Within PBEsol, a 4-atom Nb cluster on α-cristobalite SiO<sub>2</sub>(101) at 4.9 F nm⁻² (no reaction with the surface) (remark: the same calculation in r2SCAN+rVV10 missed its lab check; rests on an intact structure that is metastable against reacting with the surface) is found to have an E<sub>upright</sub>/heaped − E<sub>flat</sub> of -0.36 eV.
Within PBEsol, a 4-atom Ta cluster on Rh(111) (unreacted with the surface) (remark: the same calculation in r2SCAN+rVV10 missed its lab check) is found to have an E<sub>upright</sub>/heaped − E<sub>flat</sub> of 1.55 eV.
cluster of 2 Re atoms on Pt(111) (no reaction with the surface) was studied in r2SCAN+rVV10 (remark: this method missed its lab check; the program warned about an electronic state), where its E<sub>upright</sub>/heaped − E<sub>flat</sub> equals 2.35 eV.
Within HSE06+D3(BJ)//r2SCAN+rVV10, a supported Sb_2 cluster on 1L SnS<sub>2</sub> (1T polytype) (no reaction with the surface) (remark: the same calculation in r2SCAN+rVV10 missed its lab check) is found to have an E<sub>upright</sub>/heaped − E<sub>flat</sub> of 0.10 eV.
Within RPBE, an adsorbed zinc cluster of 3 atoms on clean NiAl(110) (no reaction with the surface) (remark: the same calculation in r2SCAN+rVV10 missed its lab check) is found to have an E<sub>upright</sub>/heaped − E<sub>flat</sub> of 0.15 eV.
Within r2SCAN+rVV10, a 6-atom Mn cluster on Ag(111) (unreacted with the surface) (remark: this method missed its lab check) is found to have an E<sub>upright</sub>/heaped − E<sub>flat</sub> of 0.16 eV.
Within HSE06+D3(BJ)//r2SCAN+rVV10, the Re_n cluster (n = 6) on a clean wurtzite ZnO(10-10) slab (no reaction with the surface) (remark: the same calculation in r2SCAN+rVV10 missed its lab check; a larger cell may hold a lower, longer shape; rests on an intact structure that is metastable against reacting with the surface; the program warned about an electronic state) is found to have an E<sub>upright</sub>/heaped − E<sub>flat</sub> of 0.08 eV.
Mn2 cluster on defective freestanding 1L-MoS<sub>2</sub>, with 1 of every 16 top-face S atoms missing (no reaction with the surface) was studied in r2SCAN+rVV10 (remark: this method missed its lab check; only one of the forms has an atom in the vacancy; the heaped form may be barely stable, or a saddle; its magnetic state differs between methods; the flat form isn't level), where its E<sub>upright</sub>/heaped − E<sub>flat</sub> equals 2.61 eV.
an adsorbed magnesium cluster of 6 atoms on clean MgO(100) (no reaction with the surface) was studied in PBEsol (remark: the same calculation in r2SCAN+rVV10 missed its lab check; a larger cell may hold a lower, longer shape), where its E<sub>upright</sub>/heaped − E<sub>flat</sub> equals 0.09 eV.
a supported Al_5 cluster on 1L HfS<sub>2</sub> (1T polytype) (no reaction with the surface) was studied in r2SCAN+rVV10 (remark: this method missed its lab check), where its E<sub>upright</sub>/heaped − E<sub>flat</sub> equals -0.02 eV.
a supported Ni_3 cluster on 1L PtSe<sub>2</sub> (1T polytype) (no reaction with the surface) was studied in r2SCAN+rVV10 (remark: this method missed its lab check; rests on an intact structure that is metastable against reacting with the surface), where its E<sub>upright</sub>/heaped − E<sub>flat</sub> equals 0.47 eV.
Re_6 adsorbed on a 2D h-BN monolayer (no reaction with the surface) was studied in PBEsol (remark: the same calculation in r2SCAN+rVV10 missed its lab check; the flat form isn't level), where its E<sub>upright</sub>/heaped − E<sub>flat</sub> equals -4.21 eV.